Relaxed structures from a DFT study of N on O's site near the interface of amorphous HfO2 on amorphous In3GaZn2O8

They can include metastable forms and reference structures, such as a clean host or a free molecule. Learned potentials proposed many of the starting structures, and made any amorphous part.

A periodic cell (Ga10Hf40In30NO159Zn20, charge +3), relaxed in r2SCAN:
260
Lattice="11 0 0 0 11 0 0 0 26.6804" pbc="T T T"
O 4.418 5.77 0.339
In 1.769 9.273 0.264
O 5.111 0.024 0.517
Ga 0.88 4.096 0.728
O 3.52 8.291 0.742
In 9.672 1.843 0.923
O 10.547 5.403 0.887
Zn 5.09 1.887 1.082
O 0.462 7.793 1.127
O 7.043 5.322 1.414
Zn 6.954 7.415 1.426
O 7.459 9.679 1.486
O 8.905 7.366 1.614
In 9.673 9.416 1.775
O 0.638 2.63 1.909
O 1.995 5.083 1.949
O 0.76 10.221 1.915
In 1.93 0.966 1.99
In 4.897 9.542 1.974
In 3.693 6.543 2.102
Zn 7.254 0.431 2.284
In 8.927 5.261 2.299
O 9.288 0.426 2.446
Zn 5.936 4.153 2.433
Ga 0.784 6.467 2.406
O 3.615 2.168 2.453
O 6.465 2.304 2.46
O 9.202 3.208 2.741
O 5.424 7.641 2.758
O 3.169 10.43 2.985
Zn 3.054 3.83 3.259
O 2.153 7.332 3.356
O 4.626 5.06 3.482
O 10.555 5.897 3.642
O 5.807 10.735 3.571
In 1.594 9.256 3.739
Zn 4.266 0.886 3.879
Zn 7.782 2.47 3.885
O 10.336 9.124 3.896
In 0.042 3.404 3.951
O 7.945 5.644 4.207
O 0.768 1.296 4.274
In 10.003 0.174 4.465
In 5.808 6.633 4.629
In 9.275 7.397 4.563
O 8.046 0.711 4.846
O 1.878 4.013 4.755
O 7.336 8.123 4.863
In 6.674 9.956 5.324
O 3.573 1.351 5.579
O 7.051 3.124 5.588
O 9.822 3.659 5.63
Ga 8.106 4.663 5.799
O 3.9 7.041 5.762
O 1.907 9.431 5.847
In 2.635 5.388 6.098
In 1.599 1.05 6.238
O 6.359 5.541 6.298
O 10.054 7.811 6.449
O 10.634 0.106 6.519
O 4.854 9.765 6.53
Ga 3.411 8.583 6.636
Zn 5.46 3.629 6.732
In 7.689 1.458 6.795
Zn 0.228 9.244 6.904
Ga 4.358 0.498 7.021
O 7.58 10.395 7.168
O 3.763 4.245 7.384
O 1.075 5.63 7.436
O 5.696 1.622 7.501
In 10.742 4.011 7.538
O 8.852 5.217 7.492
O 0.843 2.241 7.905
Ga 9.277 7.005 7.851
O 2.828 0.348 8.018
O 8.988 2.3 8.118
Zn 6.341 6.151 8.081
O 2.985 8.203 8.441
O 7.653 7.524 8.49
In 10.3 0.695 8.618
O 6.233 4.049 8.574
O 0.379 9.835 8.819
Zn 1.481 6.815 8.953
In 7.185 9.482 8.986
Zn 2.156 2.075 9.319
In 8.141 3.921 9.284
O 10.474 7.147 9.277
In 4.242 4.54 9.42
Zn 5.787 1.897 9.486
In 2.361 9.948 9.607
O 10.176 4.413 9.712
O 5.466 6.242 9.813
O 9.017 10.173 9.783
O 3.999 2.522 9.888
O 6.316 0.1 10.039
O 2.764 5.929 10.2
Ga 10.438 8.923 10.308
O 10.165 1.405 10.63
O 7.319 2.547 10.623
In 4.101 7.611 10.551
O 2.038 0.661 10.736
Ga 9.818 6.073 10.761
O 1.288 8.277 10.803
O 6.184 8.674 10.768
O 1.576 3.171 11.101
O 8.099 5.206 11.124
In 8.219 0.688 11.168
O 3.764 9.551 11.174
O 9.098 7.761 11.3
In 6.996 6.916 11.447
In 10.545 3.295 11.51
Ga 5.472 10.303 11.596
Zn 0.52 0.545 11.889
In 3.475 1.969 11.91
In 2.059 4.994 11.964
O 10.903 5.468 12.142
O 3.956 4.086 12.158
O 10.671 9.822 12.156
Zn 7.175 3.506 12.255
O 5.397 1.123 12.361
O 5.014 6.873 12.519
O 7.553 10.381 12.697
In 1.216 8.449 12.878
O 8.222 1.955 13.062
In 9 8.875 13.126
N 9.485 2.584 13.321
Ga 4.82 5.205 13.274
O 10.481 1.461 13.424
O 2.409 1.017 13.479
O 2.137 6.516 13.462
O 5.138 9.99 13.631
O 6.407 4.377 13.705
O 7.479 7.514 13.669
O 1.058 3.897 13.908
Zn 5.668 8.167 13.906
O 10.545 7.673 13.98
Hf 6.425 0.539 14.191
Hf 0.149 5.742 14.28
Zn 3.339 10.49 14.298
O 2.324 8.801 14.641
Hf 1.193 2.09 14.742
O 5.139 1.982 15.046
O 4.204 5.286 15.03
Zn 9.918 0.467 15.199
O 9.447 5.278 15.21
O 8.126 0.137 15.341
Zn 7.94 6.599 15.308
Hf 3.085 7.006 15.382
O 0.669 10.872 15.366
Hf 5.764 3.899 15.702
O 4.876 7.992 15.652
O 10.557 2.257 15.916
O 1.318 6.056 15.945
O 2.511 2.47 16.194
O 7.484 2.693 16.19
O 5.902 10.861 16.186
O 3.178 10.759 16.281
O 6.785 5.46 16.397
Hf 9.261 3.675 16.463
Hf 1.495 9.736 16.734
Hf 4.383 1.256 16.859
O 7.694 7.944 16.872
Hf 5.838 8.952 17.153
Hf 7.754 0.835 17.268
O 4.763 3.402 17.343
O 2.584 7.854 17.309
O 10.825 8.2 17.354
O 0.15 4.246 17.564
O 9.527 10.702 17.598
Hf 1.988 3.34 17.908
Hf 0.878 6.535 17.911
O 8.699 4.729 18.077
O 9.164 2.11 18.231
O 5.978 1.279 18.333
Hf 7.085 6.03 18.334
Hf 9.069 8.782 18.264
O 5.397 7.425 18.424
O 4.547 9.906 18.503
O 7.264 10.012 18.461
O 1.314 10.701 18.473
O 3.357 1.916 18.665
O 2.286 5.146 18.792
O 0.841 2.174 19.064
Hf 10.474 0.584 19.226
Hf 10.072 3.718 19.425
O 6.034 4.825 19.362
O 8.384 7.212 19.434
Hf 5.261 3.022 19.466
O 10.734 5.895 19.547
Hf 3.733 8.165 19.455
O 1.571 7.676 19.7
O 10.072 9.473 19.918
Hf 5.937 10.733 20.019
Hf 2.524 0.692 20.1
O 6.843 2.439 20.51
O 4.536 1.042 20.713
O 9.833 1.975 20.682
O 8.702 4.548 20.656
Hf 1.583 5.743 20.748
O 3.68 6.585 20.715
O 2.735 9.72 20.722
O 5.109 9.054 20.905
O 0.638 0.2 20.985
O 0.505 3.993 21.036
Hf 9.328 6.374 21.141
O 4.311 3.711 21.157
Hf 0.724 9.088 21.188
O 7.391 10.655 21.332
O 2.31 1.937 21.709
O 0.163 6.992 21.877
Hf 7.543 3.487 21.983
Hf 0.313 2.137 22.101
O 8.063 7.632 22.071
Hf 4.467 5.5 22.275
O 6.472 5.208 22.392
O 2.307 5.631 22.605
Hf 3.934 9.15 22.619
Hf 4.182 2.161 22.659
Hf 8.239 9.545 22.656
O 1.993 8.585 22.815
O 10.259 9.414 22.762
O 8.928 5.38 23.046
O 4.245 0.045 23.11
O 6.236 2.367 23.233
O 8.967 2.618 23.248
O 4.841 7.394 23.288
O 0.634 0.68 23.711
O 4.09 4.05 23.653
O 0.489 3.261 23.808
Hf 7.321 6.602 23.807
Hf 1.404 6.901 23.871
O 8.662 10.933 24.231
O 7.323 8.659 24.261
O 3.242 1.829 24.545
Hf 9.779 4.221 24.532
Hf 7.572 1.712 24.663
Hf 10.545 10.258 24.684
O 6.177 0.201 24.918
O 10.981 5.922 24.905
O 3.773 9.215 24.862
O 5.808 5.814 24.988
O 2.85 6.331 25.091
O 0.625 8.515 25.242
Hf 4.172 0.135 25.267
Hf 1.224 1.9 25.262
O 8.086 3.527 25.455
O 8.465 6.271 25.481
Hf 3.902 4.342 25.62
Hf 4.548 7.404 25.601
Hf 7.327 9.912 26.083
O 10.895 0.563 26.191
O 10.646 3.131 26.186
O 9.331 9.161 26.218
O 2.218 3.51 26.281
Zn 6.803 4.688 26.295
O 5.328 3.166 26.362
Hf 10.082 7.124 26.357
O 2.436 0.332 26.522
O 7.981 0.975 26.617
O 6.095 8.311 26.563

A periodic cell (Ga10Hf40In30NO159Zn20, charge +5), relaxed in r2SCAN:
260
Lattice="11 0 0 0 11 0 0 0 26.6804" pbc="T T T"
In 1.754 9.257 0.268
O 4.397 5.739 0.357
O 5.1 0.004 0.513
Ga 0.863 4.086 0.727
O 3.497 8.261 0.752
In 9.655 1.837 0.917
O 10.531 5.391 0.899
Zn 5.057 1.874 1.052
O 0.446 7.775 1.139
O 7.012 5.308 1.424
Zn 6.939 7.404 1.43
O 7.446 9.647 1.481
O 8.889 7.345 1.644
In 9.653 9.401 1.77
O 0.599 2.623 1.898
O 0.736 10.205 1.915
In 1.894 0.955 1.98
O 1.971 5.048 1.98
In 4.885 9.507 1.959
In 3.677 6.516 2.121
Zn 7.232 0.434 2.199
In 8.896 5.24 2.295
O 9.263 0.413 2.427
O 3.577 2.168 2.405
Zn 5.889 4.133 2.412
Ga 0.76 6.442 2.41
O 6.402 2.281 2.475
O 9.162 3.195 2.755
O 5.415 7.612 2.773
O 3.157 10.415 2.954
Zn 3.019 3.796 3.271
O 2.134 7.29 3.376
O 4.601 5.024 3.515
O 5.81 10.717 3.532
O 10.538 5.845 3.653
In 1.594 9.229 3.711
Zn 4.285 0.89 3.786
Zn 7.735 2.435 3.873
In 0.008 3.425 3.924
O 10.322 9.104 3.895
O 0.73 1.312 4.218
O 7.924 5.618 4.23
In 9.996 0.159 4.425
In 5.83 6.57 4.625
In 9.267 7.38 4.557
O 8.044 0.69 4.836
O 1.862 3.922 4.814
O 7.324 8.067 4.938
In 6.672 9.933 5.263
O 3.541 1.363 5.466
O 7.078 3.107 5.61
O 9.831 3.638 5.662
Ga 8.125 4.638 5.809
O 3.966 6.979 5.772
O 1.919 9.337 5.811
In 2.698 5.34 6.069
In 1.576 1.194 6.151
O 6.353 5.476 6.368
O 10.038 7.804 6.45
O 10.678 0.115 6.481
O 4.847 9.725 6.469
Ga 3.42 8.528 6.582
In 7.72 1.426 6.777
Zn 5.487 3.588 6.763
Zn 0.251 9.229 6.841
Ga 4.312 0.454 6.861
O 7.582 10.363 7.117
O 5.67 1.548 7.347
O 3.804 4.227 7.415
O 1.141 5.682 7.392
In 10.803 4.104 7.484
O 8.837 5.222 7.503
O 2.809 0.384 7.913
O 0.838 2.297 7.882
Ga 9.271 7.019 7.861
Zn 6.287 6.343 7.994
O 8.908 2.174 8.254
O 3.031 8.18 8.413
In 10.381 0.671 8.555
O 7.673 7.552 8.563
O 6.221 3.751 8.788
O 0.428 9.8 8.778
Zn 1.506 6.826 8.928
In 7.208 9.548 8.938
Zn 2.242 2.045 9.205
Zn 5.715 1.869 9.292
In 8.164 3.923 9.282
O 10.493 7.154 9.274
In 4.266 4.552 9.445
In 2.416 9.952 9.491
O 10.208 4.48 9.61
O 5.48 6.301 9.726
O 9.07 10.147 9.718
O 4.011 2.529 9.867
O 6.453 0.287 10.041
O 2.764 5.91 10.207
Ga 10.499 8.927 10.282
In 4.057 7.597 10.527
O 2.207 0.655 10.645
O 10.414 1.224 10.635
Ga 9.853 6.113 10.768
O 1.345 8.262 10.784
O 6.289 8.849 10.763
O 8.093 5.342 11.047
In 8.359 0.645 11.056
O 8.173 2.722 11.073
O 1.639 3.145 11.075
O 3.82 9.562 11.062
In 10.595 3.212 11.195
O 9.168 7.817 11.321
In 7.032 7.06 11.365
Ga 5.446 10.395 11.53
Zn 0.795 0.432 11.894
In 3.493 1.998 11.877
In 2.046 4.956 11.967
O 3.977 4.104 12.134
O 10.849 5.325 12.127
O 10.749 9.829 12.161
O 5.377 1.126 12.372
Zn 7.483 3.871 12.371
O 5.064 6.882 12.45
O 7.758 10.658 12.796
In 1.208 8.379 12.86
N 9.764 2.403 13.147
In 9.05 8.941 13.145
Ga 4.844 5.222 13.248
O 2.316 0.965 13.39
O 10.346 1.315 13.45
O 2.107 6.458 13.452
O 5.135 9.954 13.573
O 7.503 7.601 13.659
O 8.739 2.679 13.757
O 6.421 4.419 13.754
O 1.015 3.806 13.946
Zn 5.656 8.132 13.906
O 10.536 7.615 13.951
Hf 6.324 0.487 14.237
Hf 0.137 5.684 14.287
Zn 3.31 10.45 14.262
O 2.325 8.771 14.595
Hf 1.215 2.014 14.816
O 4.19 5.3 14.992
O 5.134 1.992 15.069
O 9.404 5.233 15.174
Zn 7.924 6.623 15.3
O 8.047 0.295 15.389
Hf 3.061 6.999 15.385
O 0.647 10.86 15.367
Zn 9.886 0.358 15.582
O 4.854 7.989 15.643
O 10.498 2.272 15.831
Hf 5.719 3.934 15.756
O 1.289 6.046 15.947
O 2.493 2.459 16.211
O 3.131 10.777 16.224
O 5.813 10.826 16.182
O 7.412 2.778 16.32
O 6.752 5.507 16.407
Hf 9.227 3.701 16.526
Hf 1.494 9.716 16.769
Hf 4.336 1.247 16.88
O 7.679 7.972 16.866
Hf 5.812 8.946 17.165
Hf 7.685 0.905 17.328
O 2.554 7.866 17.288
O 4.663 3.432 17.355
O 10.803 8.222 17.357
O 0.139 4.225 17.566
O 9.504 10.735 17.575
Hf 1.996 3.359 17.943
Hf 0.847 6.543 17.925
O 8.706 4.79 18.095
O 9.158 2.131 18.228
O 5.914 1.289 18.336
Hf 9.04 8.797 18.279
Hf 7.065 6.054 18.352
O 5.374 7.431 18.438
O 4.507 9.913 18.499
O 7.238 10.04 18.465
O 1.298 10.707 18.467
O 3.328 1.899 18.673
O 2.265 5.168 18.796
O 0.832 2.182 19.075
Hf 10.459 0.598 19.253
O 6.019 4.824 19.348
O 8.368 7.241 19.444
Hf 5.232 3.034 19.491
Hf 10.076 3.738 19.457
Hf 3.713 8.172 19.484
O 10.717 5.9 19.553
O 1.551 7.687 19.694
O 10.053 9.512 19.907
Hf 5.904 10.726 20.043
Hf 2.507 0.693 20.128
O 6.826 2.442 20.499
O 4.515 1.045 20.728
O 9.817 1.985 20.687
O 8.68 4.553 20.658
O 3.655 6.586 20.729
O 2.709 9.721 20.736
Hf 1.566 5.759 20.766
O 5.08 9.051 20.912
O 0.618 0.205 20.992
O 0.494 4 21.044
O 4.285 3.715 21.162
Hf 9.302 6.379 21.165
Hf 0.698 9.091 21.208
O 7.363 10.655 21.341
O 2.289 1.94 21.725
O 0.14 7 21.876
Hf 7.526 3.482 21.989
Hf 0.293 2.135 22.125
O 8.034 7.634 22.081
Hf 4.447 5.503 22.297
O 6.451 5.201 22.396
O 2.284 5.634 22.618
Hf 3.904 9.142 22.644
Hf 4.163 2.159 22.677
Hf 8.209 9.547 22.672
O 1.964 8.583 22.824
O 10.229 9.416 22.761
O 4.216 0.037 23.117
O 8.908 5.38 23.051
O 6.219 2.362 23.23
O 8.95 2.615 23.252
O 4.821 7.388 23.297
O 0.611 0.676 23.715
O 4.068 4.045 23.657
O 0.478 3.262 23.814
Hf 7.297 6.595 23.82
Hf 1.385 6.895 23.895
O 8.639 10.927 24.249
O 7.297 8.649 24.272
Hf 9.76 4.212 24.539
O 3.229 1.826 24.557
Hf 7.542 1.707 24.675
Hf 10.524 10.25 24.695
O 6.155 0.19 24.914
O 10.957 5.915 24.913
O 3.748 9.199 24.871
O 5.781 5.802 24.994
O 2.827 6.316 25.108
Hf 4.15 0.122 25.272
Hf 1.207 1.891 25.27
O 0.605 8.506 25.25
O 8.071 3.515 25.465
O 8.44 6.258 25.495
Hf 3.886 4.321 25.628
Hf 4.523 7.386 25.618
Hf 7.301 9.895 26.081
O 10.872 0.555 26.196
O 10.627 3.124 26.181
O 9.31 9.143 26.221
O 5.329 3.146 26.341
O 2.201 3.496 26.29
Zn 6.79 4.684 26.296
Hf 10.062 7.112 26.365
O 2.412 0.316 26.519
O 7.941 0.967 26.641
O 6.067 8.297 26.572

A periodic cell (Ga10Hf40In30NO159Zn20, charge +4, net moment 1 μB), relaxed in r2SCAN:
260
Lattice="11 0 0 0 11 0 0 0 26.6804" pbc="T T T"
O 4.41 5.761 0.349
In 1.763 9.27 0.267
O 5.108 0.018 0.521
Ga 0.876 4.095 0.73
O 3.511 8.283 0.751
In 9.667 1.843 0.922
O 10.543 5.4 0.892
Zn 5.079 1.885 1.077
O 0.455 7.79 1.135
O 7.032 5.319 1.42
Zn 6.95 7.412 1.433
O 7.457 9.668 1.488
O 8.901 7.359 1.633
In 9.67 9.411 1.775
O 0.629 2.629 1.907
O 0.756 10.217 1.919
In 1.922 0.963 1.996
O 1.988 5.073 1.963
In 4.893 9.532 1.975
In 3.688 6.536 2.114
Zn 7.248 0.433 2.253
In 8.917 5.25 2.296
O 9.283 0.421 2.439
O 3.607 2.169 2.447
Zn 5.923 4.148 2.434
Ga 0.776 6.46 2.41
O 6.446 2.297 2.466
O 9.192 3.2 2.742
O 5.421 7.634 2.769
O 3.17 10.428 2.987
Zn 3.045 3.822 3.267
O 2.146 7.318 3.369
O 4.619 5.051 3.497
O 10.551 5.874 3.646
O 5.813 10.73 3.562
In 1.597 9.247 3.731
Zn 4.28 0.891 3.858
Zn 7.771 2.454 3.879
In 0.039 3.41 3.935
O 10.337 9.116 3.899
O 7.937 5.632 4.21
O 0.773 1.293 4.251
In 10.009 0.171 4.446
In 5.815 6.613 4.631
In 9.275 7.387 4.555
O 8.052 0.699 4.841
O 1.876 3.984 4.779
O 7.337 8.098 4.892
In 6.682 9.945 5.302
O 3.591 1.355 5.564
O 7.057 3.109 5.593
O 9.821 3.638 5.626
Ga 8.106 4.648 5.794
O 3.919 7.026 5.769
O 1.92 9.423 5.842
In 2.663 5.371 6.094
In 1.612 1.062 6.199
O 6.354 5.512 6.314
O 10.053 7.801 6.446
O 10.653 0.108 6.503
O 4.868 9.752 6.527
Ga 3.422 8.574 6.622
Zn 5.467 3.604 6.746
In 7.71 1.44 6.783
Zn 0.231 9.236 6.873
Ga 4.378 0.489 6.994
O 7.597 10.376 7.151
O 3.771 4.227 7.407
O 1.099 5.639 7.427
O 5.716 1.602 7.491
In 10.771 4.024 7.49
O 8.854 5.208 7.484
Ga 9.279 6.998 7.848
O 0.859 2.247 7.889
O 2.843 0.354 7.993
O 8.984 2.267 8.144
Zn 6.343 6.159 8.07
O 3.007 8.197 8.437
O 7.666 7.51 8.529
In 10.338 0.691 8.593
O 6.239 3.992 8.619
O 0.389 9.824 8.8
Zn 1.495 6.811 8.947
In 7.192 9.485 8.963
Zn 2.267 2.042 9.215
In 8.16 3.91 9.272
O 10.479 7.144 9.275
In 4.25 4.537 9.44
Zn 5.854 1.934 9.472
In 2.369 9.942 9.571
O 10.189 4.437 9.655
O 5.49 6.247 9.804
O 9.032 10.165 9.768
O 4.058 2.507 9.882
O 6.345 0.125 10.033
O 2.784 5.939 10.207
Ga 10.453 8.917 10.29
In 4.112 7.615 10.529
O 10.21 1.378 10.638
O 2.068 0.674 10.684
O 7.406 2.548 10.707
Ga 9.834 6.085 10.764
O 1.293 8.269 10.79
O 6.204 8.712 10.775
O 1.703 3.206 11.027
In 8.241 0.659 11.124
O 8.117 5.216 11.118
O 3.762 9.553 11.147
In 10.698 3.292 11.321
O 9.11 7.767 11.305
In 7.01 6.941 11.418
Ga 5.443 10.325 11.56
Zn 0.61 0.491 11.885
In 3.484 1.978 11.886
In 2.114 5.005 11.985
O 4.007 4.088 12.149
O 10.915 5.397 12.112
O 10.69 9.816 12.151
Zn 7.26 3.634 12.262
O 5.375 1.099 12.377
O 5.035 6.868 12.501
O 7.632 10.486 12.744
In 1.211 8.419 12.864
N 9.662 2.495 13.112
In 9.014 8.888 13.128
O 8.389 2.2 13.217
Ga 4.848 5.209 13.283
O 2.361 0.999 13.429
O 10.464 1.405 13.38
O 2.132 6.511 13.466
O 5.115 9.953 13.615
O 6.425 4.386 13.741
O 7.486 7.541 13.669
O 1.102 3.871 13.879
O 10.539 7.624 13.947
Zn 5.657 8.137 13.912
Hf 6.344 0.487 14.217
Hf 0.148 5.7 14.275
Zn 3.302 10.477 14.281
O 2.293 8.798 14.635
Hf 1.188 2.073 14.753
O 4.196 5.296 15.025
O 5.128 1.981 15.063
O 9.423 5.234 15.167
Zn 9.885 0.44 15.345
Zn 7.931 6.596 15.302
O 8.071 0.207 15.359
Hf 3.065 7.009 15.39
O 0.65 10.91 15.378
Hf 5.738 3.908 15.733
O 4.858 7.989 15.654
O 10.464 2.326 15.783
O 1.294 6.046 15.944
O 2.472 2.454 16.204
O 5.846 10.838 16.187
O 7.442 2.731 16.259
O 3.148 10.761 16.259
O 6.791 5.461 16.41
Hf 9.216 3.714 16.523
Hf 1.477 9.735 16.747
Hf 4.349 1.247 16.875
O 7.679 7.949 16.873
Hf 5.82 8.948 17.163
Hf 7.721 0.868 17.294
O 4.694 3.417 17.348
O 2.557 7.865 17.298
O 10.808 8.213 17.35
O 0.141 4.228 17.567
O 9.517 10.725 17.576
Hf 1.997 3.352 17.926
Hf 0.86 6.543 17.919
O 8.708 4.783 18.118
O 9.166 2.128 18.22
O 5.946 1.286 18.333
Hf 7.071 6.054 18.349
Hf 9.052 8.797 18.27
O 5.379 7.429 18.435
O 4.526 9.913 18.504
O 7.25 10.028 18.46
O 1.304 10.704 18.472
O 3.341 1.905 18.672
O 2.274 5.165 18.791
O 0.84 2.179 19.068
Hf 10.467 0.592 19.234
O 6.026 4.825 19.351
O 8.375 7.236 19.445
Hf 5.245 3.029 19.48
Hf 10.083 3.731 19.451
Hf 3.717 8.174 19.475
O 10.729 5.9 19.554
O 1.559 7.687 19.699
O 10.062 9.498 19.907
Hf 5.919 10.732 20.032
Hf 2.513 0.694 20.117
O 6.835 2.444 20.505
O 4.525 1.046 20.722
O 9.827 1.981 20.682
O 8.701 4.549 20.672
O 3.666 6.588 20.724
O 2.72 9.724 20.732
Hf 1.576 5.755 20.759
O 5.092 9.056 20.91
O 0.626 0.204 20.989
O 0.508 3.996 21.041
O 4.298 3.716 21.161
Hf 9.315 6.381 21.157
Hf 0.709 9.094 21.2
O 7.377 10.656 21.335
O 2.299 1.939 21.721
O 0.151 6.999 21.878
Hf 7.532 3.487 21.989
Hf 0.302 2.135 22.117
O 8.047 7.637 22.08
Hf 4.457 5.506 22.29
O 6.462 5.209 22.394
O 2.295 5.636 22.614
Hf 3.919 9.15 22.637
Hf 4.173 2.162 22.671
Hf 8.222 9.55 22.667
O 1.978 8.588 22.821
O 10.243 9.418 22.761
O 4.234 0.045 23.116
O 8.919 5.388 23.056
O 6.228 2.366 23.235
O 8.96 2.62 23.25
O 4.831 7.395 23.295
O 0.624 0.68 23.715
O 4.079 4.051 23.657
O 0.484 3.263 23.813
Hf 7.31 6.603 23.819
Hf 1.395 6.902 23.887
O 8.652 10.935 24.239
O 7.31 8.659 24.27
Hf 9.772 4.219 24.538
O 3.237 1.829 24.552
Hf 7.559 1.712 24.672
Hf 10.535 10.257 24.692
O 6.168 0.199 24.92
O 10.97 5.922 24.911
O 3.761 9.212 24.87
O 5.794 5.81 24.993
O 2.84 6.329 25.102
O 0.617 8.514 25.247
Hf 4.164 0.133 25.275
Hf 1.218 1.898 25.27
O 8.08 3.525 25.46
O 8.451 6.272 25.494
Hf 3.897 4.337 25.628
Hf 4.538 7.4 25.614
Hf 7.316 9.907 26.088
O 10.887 0.56 26.195
O 10.64 3.129 26.187
O 9.322 9.156 26.221
O 2.212 3.506 26.286
Zn 6.797 4.688 26.299
O 5.328 3.158 26.355
Hf 10.073 7.121 26.364
O 2.428 0.33 26.526
O 7.966 0.974 26.629
O 6.084 8.306 26.571
